Calculated properties

SiCl4 adsorbed on hydroxylated α-Al2O3(0001), with 5.1 terminal OH and 5.1 bridging OH per nm², non-dissociative adsorption, θ = 0.73 nm⁻² by HSE06-D3//r2SCAN+rVV10 (remark: not checked against measurements; at best metastable, as a reacted form is lower in r2SCAN+rVV10) => adsorption energy, negative when adsorption is favourable -0.50 eV
reaction 1/2 [RuF5]2(g) + 5/3 SiH3CH3(g) → Ru(s) + 5/3 SiF3CH3(g) + 5/2 H2(g) by rev-vdW-DF2 (remark: this method missed its lab check, putting depositions too far uphill) => E_elec(products) − E_elec(reactants) -10.32 eV, ΔG_rxn (200 °C, each gas at 1 bar) -11.46 eV, ΔG_rxn (300 °C, each gas at 1 bar) -11.68 eV, ΔG_rxn (400 °C, each gas at 1 bar) -11.90 eV
gaseous SiMe(NC4H8), name: methyl(pyrrolidino)silicon by binary-encounter-Bethe (BEB) theory on Hartree-Fock orbitals with an ωB97M-V threshold (remark: not checked against measurements) => total electron ionization (EI) cross-section maximum 18.3 Å², incident electron energy at maximum ionization cross section 71 eV
one extra Pb atom in porous carbon-doped silicon oxide (SiCOH) with two methyl groups for each three Si, +1 charge state, Fermi level at the middle of the gap, averaged over supercells using the most stable site in each by DD-PBE0 on r2SCAN geometries (remark: not checked against measurements; the glass is a bond-switching model) => E_sol (ref. free Pb atom) -1.36 eV